Calculated properties

At the r²SCAN level, the (010) surface of InPd₄Sb₃ (Imm2, No. 44) (d_slab = 11.2 Å) shows a surface energy γ of 1.08 J/m².
According to r²SCAN, neutral Zn on the Sc site (8-fold site) in Sc₄PtZn₂Ga (R3̄m, No. 166) (32-atom simulation cell) has an average displacement of first-nearest-neighbor atoms away from the defect site of -0.078 Å and a maximum displacement of a host atom from its unrelaxed position of 0.279 Å.
According to HSE06, a film with its surfaces parallel to the (110) planes of VPd₂Cu (around 8 Å in thickness) has a DOS near E_F (about ±0.2 eV) of 0.470 states/eV per atom.
At the r²SCAN level, PtAgCu₅Al (R3m, No. 160) shows a DOS near E_F (about ±0.2 eV) of 0.334 states/eV per atom.
At the HSE06 level, the (101̄1) surface of YTi₆Sn₄ (R3̄m, No. 166) (d_slab = 14.5 Å) shows a DOS near E_F (about ±0.2 eV) of 0.690 states/eV per atom.
According to r2SCAN+D4, the (112̄0) surface of CdAlSbSe (R3m, No. 160) (d_slab = 19.5 Å) has an electron affinity of 4.02 eV.
At the optB88-vdW level, MgScCu₂ (Fm3̄m, No. 225) shows a DOS near E_F (about ±0.2 eV) of 0.701 states/eV per atom and a mean Fermi speed of 4.867 10⁵ m/s.
At the r2SCAN+SOC level, the (001) surface of Ta4NbC4 (I4/m) (4.4 Å film) shows a surface energy γ of 2.10 J/m².
According to r2SCAN+rVV10, Co substituting for Nb in Nb3Ir (Pm-3n) (1 in 24) has a substitutional energy of 1.38 eV.
According to PBEsol, the (001) surface of TaRu₂ (I4₁/amd, No. 141) (d_slab = 12.0 Å) has a DOS near E_F (about ±0.2 eV) of 0.920 states/eV per atom.
According to PBEsol, the (010) surface of Ga₂AlAsSe₃ (Cm, No. 8) (d_slab = 3.9 Å) has a surface energy γ of 0.41 J/m².
According to PBEsol, ZrV₂N₄ (Cmcm, No. 63) has a volume per atom of 9.5 A^3/atom.
According to HSE12s, FePdNi₃ (P1̄, No. 2) has a magnetic moment per atom of 1.30 μB per atom.
At the PBEsol level, the (100) surface of MgSn₂ (C2/m, No. 12) (d_slab = 9.5 Å) shows a DOS near E_F (about ±0.2 eV) of 0.474 states/eV per atom.
At the PBEsol level, a Fe atom occupying a Co lattice site in Hf₃RhCo₂ (P4/mmm, No. 123) (1/8 substitution) (remark: doubtful) shows a M_tot per cell of 4.245 Bohr magnetons and a largest local spin magnetic moment μ_spin of 0.882 Bohr magnetons.
At the r²SCAN level, the (001) surface of Pd₄Au (Immm, No. 71) (d_slab = 20.8 Å) shows a workfunction of 4.93 eV.
According to r2SCAN+D4, a neutral H interstitial in Na16Ba6N (Im-3m) (46-atom cell, from the pure elements) has a defect formation enthalpy ΔH_f of -0.86 eV.
At the WC level, the (001) surface of In₂BiTe (Cmcm, No. 63) (d_slab = 9.2 Å) (remark: doubtful: it includes the strain energy of another functional's geometry) shows a surface energy γ of 0.33 J/m².
At the HSE06 level, SnGeSi6 (P3m1) shows a calculated largest energy gap near the Fermi level of 0.437 eV and a calculated HOMO-LUMO energy gap ΔE_HL of 0.437 eV.
At the HSE06 level, NaAg₃ZrSe₂S₂ (Cmm2, No. 35) shows a bulk modulus B_0 of 30 GPa.
According to PBEsol, a neutral Ru-on-Ga antisite in ZrRuPdGa (I-4m2) (32-atom cell) has a DOS near E_F (about ±0.4 eV) of 0.433 states/eV per atom.
At the r2SCAN+SOC level, the (001) surface of ZrRh₈Sb₂ (Immm, No. 71) (d_slab = 18.2 Å) shows a DOS near E_F (about ±0.2 eV) of 0.905 states/eV per atom.
At the optB86b-vdW level, a neutral Ta vacancy in TaIr3Al2 (P4/mmm) (24-atom cell) shows a DOS near E_F (about ±0.4 eV) of 0.400 states/eV per atom.
At the HSE03 level, the (10-10) surface of IrRhPd (P-3m1) (7.0 Å film) shows a DOS near E_F (about ±0.2 eV) of 0.979 states/eV per atom.